Calculated properties

CoCuAl (space group Imma, No. 74) by PET-OMat-S (machine-learned potential) => volume 12.6 Å³/atom
Cd3Se2Te (space group P-3m1) by r2SCAN => volume 24.7 Å³/atom